Simulation summary

Within r2SCAN, the (100) surface of CaAlSi (space group I41md) (12.6 Å film) is found to have a surface energy γ of 0.98 J/m². the orthorhombic Au2Cu (010) surface (space group Pnma, #62) (film thickness 6.0 Å) was studied in WC (remark: doubtful: it includes the strain energy of another functional's geometry), where its surface energy γ equals 1.61 J/m². The (101) surface of FeSi2 (space group P4/mmm) (4.8 Å film) was studied in MACE-MPA-0 (machine-learned potential) (remark: doubtful), where its surface energy γ equals 1.46 J/m². Within r2SCAN, the tetragonal TaNb2Al (110) surface (space group P4/mmm, #123) (film thickness 11.9 Å) is found to have a surface energy γ of 2.29 J/m². Within PET-OMAD-S (machine-learned potential), the orthorhombic CaRuGa2 (010) surface (space group Pnma, #62) (film thickness 10.2 Å) is found to have a surface energy γ of 1.12 J/m². The (101) surface of Cr8Rh (space group I4/mmm) (8.1 Å film) was studied in PET-OMat-S (machine-learned potential), where its surface energy γ equals 2.92 J/m². Within PBEsol, the (0001) surface of Rh3Ga2Al2 (space group R-3m) (13.5 Å film) is found to have a surface energy γ of 1.31 J/m². the monoclinic Ga3Al2P5 (100) surface (space group C2, #5) (film thickness 8.6 Å) was studied in r2SCAN, where its surface energy γ equals 1.46 J/m². the tetragonal CoPt2 (110) surface (space group I4/mmm, #139) (film thickness 7.6 Å) was studied in r2SCAN, where its surface energy γ equals 2.23 J/m². the trigonal CoPt2Ni3 (10-10) surface (space group P-3m1, #164) (film thickness 4.6 Å) was studied in SevenNet-0 (machine-learned potential), where its surface energy γ equals 1.78 J/m². the tetragonal BaRhIrSn2 (100) surface (space group P4/nmm, #129) (film thickness 9.2 Å) was studied in vdW-DF-cx (remark: doubtful: it includes the strain energy of another functional's geometry), where its surface energy γ equals 1.19 J/m². Within PET-OMAD-S (machine-learned potential), the rhombohedral MgTi2C (11-20) surface (space group R3m, #160) (film thickness 6.1 Å) is found to have a surface energy γ of 2.15 J/m². Within HSE06, the tetragonal Sn2HgS3 (001) surface (space group I4/mmm, #139) (film thickness 17.7 Å) (remark: doubtful: it includes the strain energy of another functional's geometry) is found to have a surface energy γ of 0.11 J/m². the tetragonal SrMg2PtGa (100) surface (space group I4mm, #107) (film thickness 8.7 Å) was studied in SevenNet-0 (machine-learned potential), where its surface energy γ equals 0.63 J/m². The (110) surface of HfTi3C2N2 (space group P4mm) (6.5 Å film) was studied in PBEsol, where its surface energy γ equals 1.53 J/m². Within PET-OMat-S (machine-learned potential), the tetragonal Ta4VMn5 (101) surface (space group P4/mmm, #123) (film thickness 11.7 Å) is found to have a surface energy γ of 3.15 J/m².